First-principles data

Within RPBE+D4, Ti diffusion along the coincidence interface of Cu(111) with two sheets of graphene (cell matching 12:13, misorientation 16.1°, strain on graphene -1.5%/-1.5%) (remark: the same calculation in r2SCAN missed its lab check; an idealized interface) is found to have a Ti_Cu–V_Cu pair migration barrier along [-101] of 0.71 eV and a Ti_Cu–V_Cu pair migration barrier along [1-21] of 0.71 eV.